Formula & Symmetry & Case & Functional & Remark & Result \\
\hline
monoclinic In4Ga2AlP7 & Cm, no. 8 & neutral point defect Al_P (site 3 of 7), 42-atom supercell, referenced to the pure elements & DFT (PBEsol) & doubtful & defect formation energy 2.81 eV \\
tetragonal SrNiAgGe(100) & P4/nmm, no. 129 & thickness t = 4.0 Å & DFT-LDA & doubtful: it includes the strain energy of another functional's geometry & surface energy γ 1.15 J m-2 \\
In7AlSb8 & P1 & - & SG4 & - & calculated highest occupied to lowest unoccupied eigenvalue gap 0.053 eV \\
RbLi2F3 & I4/mmm & - & r2SCAN meta-GGA & - & electron effective mass 0.58 mₑ \\
cubic IrAsTe & P2_13, no. 198 & point defect Sb_As, 1/8 substitution & TASK & - & calculated largest gap near EF 1.285 eV; calculated highest occupied to lowest unoccupied eigenvalue gap 1.285 eV \\
tetragonal Co2HfSi2 & I4/mmm, no. 139 & point defect As_Co, 1/10 substitution & DFT (PBEsol) & - & substitution energy E_sub 3.23 eV \\
ZrTi4Co & P4/mmm & (110) surface, 8.3 Å film & DFT-LDA & - & magnetic moment 0.00 μB/atom \\
orthorhombic distrontium silicide(110) & Pnma, no. 62 & thickness t = 4.3 Å & DFT (PBEsol) & - & EA 2.25 eV \\